Computed values

crystal; symmetry; theory; result
MnRu6Ga5; No. 65; r2SCAN meta-GGA; "states at the Fermi level per eV per atom of its element (Mn 3d) 0.35; states at the Fermi level per eV per atom of its element (Ru 4d) 1.25; states at the Fermi level per eV per atom of its element (Ga 4s) 0.014; states at the Fermi level per eV per atom of its element (Ga 4p) 0.13"
LaScZn; No. 129; r2SCAN meta-GGA; "states at the Fermi level per eV per atom of its element (La 5d) 0.83; states at the Fermi level per eV per atom of its element (La 4f) 0.11; states at the Fermi level per eV per atom of its element (Sc 3d) 0.89; states at the Fermi level per eV per atom of its element (Zn 3d) 0.016"
Mg4TiAu5; No. 47; r2SCAN meta-GGA; "states at the Fermi level per eV per atom of its element (Ti 3d) 1.25; states at the Fermi level per eV per atom of its element (Au 5d) 0.061"
Co4Ni4Rh; I4/mmm; r2SCAN meta-GGA; "states at the Fermi level per eV per atom of its element (Co 3d) 0.90; states at the Fermi level per eV per atom of its element (Ni 3d) 0.87; states at the Fermi level per eV per atom of its element (Rh 4d) 0.62"
Fe14ZnGa; No. 65; r2SCAN meta-GGA; "states at the Fermi level per eV per atom of its element (Fe 3d) 0.46; states at the Fermi level per eV per atom of its element (Zn 3d) 0.013; states at the Fermi level per eV per atom of its element (Ga 4s) 0.049; states at the Fermi level per eV per atom of its element (Ga 4p) 0.25"
Li2ZnGe; No. 194; r2SCAN meta-GGA; "states at the Fermi level per eV per atom of its element (Zn 3d) 0.007; states at the Fermi level per eV per atom of its element (Ge 4s) 0.002; states at the Fermi level per eV per atom of its element (Ge 4p) 0.19"
Ir2GaAl3; No. 26; r2SCAN meta-GGA; "states at the Fermi level per eV per atom of its element (Ir 5d) 0.24; states at the Fermi level per eV per atom of its element (Ga 4s) 0.050; states at the Fermi level per eV per atom of its element (Ga 4p) 0.19; states at the Fermi level per eV per atom of its element (Al 3p) 0.16"
La4Br5Cl; No. 12; r2SCAN+rVV10; "states at the Fermi level per eV per atom of its element (La 5d) 0.55; states at the Fermi level per eV per atom of its element (La 4f) 0.15; states at the Fermi level per eV per atom of its element (Br 4p) 0.028; states at the Fermi level per eV per atom of its element (Cl 3p) 0.067"
Ag8BiSe6; No. 148; r2SCAN meta-GGA; "states at the Fermi level per eV per atom of its element (Ag 4d) 0.26; states at the Fermi level per eV per atom of its element (Bi 6s) 0.24; states at the Fermi level per eV per atom of its element (Bi 6p) 0.072; states at the Fermi level per eV per atom of its element (Se 4p) 1.20"
Y2Co2Ga; No. 65; r2SCAN meta-GGA; "states at the Fermi level per eV per atom of its element (Y 4d) 0.36; states at the Fermi level per eV per atom of its element (Co 3d) 0.28; states at the Fermi level per eV per atom of its element (Ga 4s) 0.021; states at the Fermi level per eV per atom of its element (Ga 4p) 0.47"
Y4Ag2AuAl; No. 166; r2SCAN meta-GGA; "states at the Fermi level per eV per atom of its element (Y 4d) 0.85; states at the Fermi level per eV per atom of its element (Ag 4d) 0.078; states at the Fermi level per eV per atom of its element (Au 5d) 0.052; states at the Fermi level per eV per atom of its element (Al 3p) 0.49"
Zr4Mn7Ge6; No. 229; r2SCAN meta-GGA; "states at the Fermi level per eV per atom of its element (Zr 4d) 0.76; states at the Fermi level per eV per atom of its element (Mn 3d) 0.69; states at the Fermi level per eV per atom of its element (Ge 4s) 0.023; states at the Fermi level per eV per atom of its element (Ge 4p) 0.19"